formula & case & method & remark & result \\
\hline
otherwise H-covered Si(110) & reaction GeCl2(g) → GeCl2* (addition to dangling bonds; the Ge atom bridges the two sites) at two bonded surface atoms (bare Ge and bare Ge), 1.25 nm² cell & transition-state theory on RPBE//r²SCAN+rVV10 & r2SCAN+rVV10 missed its lab check on barriers; a barrierless path may exist & log10 of the reaction rate per free site in s⁻¹ from the gas at 1 Torr and 400 °C 0.6; log10 of the reaction rate per free site in s⁻¹ from the gas at 1 Torr and 600 °C 0.8; log10 of the reaction rate per free site in s⁻¹ from the gas at 1 Torr and 800 °C 1.0; log10 of the reaction rate per free site in s⁻¹ from the gas at 1 Torr and 1000 °C 1.1 \\
Si(100)-(2×1), with one F on each dimer atom & etch step F2(g) → F (on a further Si and a further Si) + F (on the site's own Si), with the surface's Si-Si parted (the first reaction of F2 near the Si-Si back bond of (*Si)2SiF2; once the site has reacted with 1 F2), 1.18 nm² cell & transition-state theory on rev-vdW-DF2//r²SCAN+rVV10 & r2SCAN+rVV10 missed its lab check on barriers; another bond may react more easily; the saddle may be that of another motion & log10 of the reaction rate per free site (s⁻¹) from the gas at 1 Torr and 25 °C 3.4; log10 of the reaction rate per free site (s⁻¹) from the gas at 1 Torr and 250 °C 3.3; log10 of the reaction rate per free site (s⁻¹) from the gas at 1 Torr and 600 °C 3.4; log10(k/s⁻¹) from the adsorbed state at 25 °C 11.4 \\
4H-SiC(0001), with one H on each top Si atom & etch step (*C)3SiH + HCl(g) → (*C)2SiHCl + *CH (HCl breaking the Si-C back bond), 0.98 nm² cell & transition-state theory on HSE06-D3(BJ)//r²SCAN+rVV10 with a ωB97M-V cluster correction & r2SCAN+rVV10 missed its lab check on barriers; on the hexagonally stacked one of this polytype's two terraces & log10 of the reaction rate per free site in s⁻¹ from the gas phase at 1 Torr and 25 °C -43.5; log10 of the reaction rate per free site in s⁻¹ from the gas phase at 1 Torr and 250 °C -23.6; log10 of the reaction rate per free site in s⁻¹ from the gas phase at 1 Torr and 600 °C -13.0; log10(k/s⁻¹) for barrier crossing from the adsorbed state at 25 °C -37.6 \\
α-quartz SiO2(0001) with 9.7 F per nm² & etch step (*O)2SiF2 + H2O(g) → (*O)SiF2(OH) + *OH (H2O breaking the Si-O back bond), 1.44 nm² cell & transition-state theory on HSE06-D3(BJ)//r²SCAN+rVV10 with a CCSD(T) cluster correction & r2SCAN+rVV10 missed its lab check on barriers; a higher saddle may lie on the way & log10 of the reaction rate per free site in s⁻¹ from the gas phase at 1 Torr and 25 °C -15.8; log10 of the reaction rate per free site in s⁻¹ from the gas phase at 1 Torr and 250 °C -8.2; log10 of the reaction rate per free site in s⁻¹ from the gas phase at 1 Torr and 600 °C -4.1; log10(k/s⁻¹) for barrier crossing from the adsorbed state at 25 °C -10.0; log10(k/s⁻¹) for barrier crossing from the adsorbed state at 250 °C -1.0 \\